Calculated properties

Formula	Space group	Theory	Density of states within about 0.2 eV of the Fermi level [states/eV per atom]
Nb3CrAl2C2 (niobium chromium aluminum carbide)	P3m1, trigonal	AM05	0.438
Ru-Ir-Ni-Al compound RuIrNi3Al5	P4mm, tetragonal	rMS-RPBEl	0.433